First-principles data

Co₃Si (P6₃/mmc, no. 194) (under uniaxial strain of +2% in the [0001] direction) was studied in r2SCAN, where its volume equals 10 Å³/atom.
Within r2SCAN, CuNiPt₆ (I4/mmm, no. 139) is found to have a volume of 14 Å³/atom.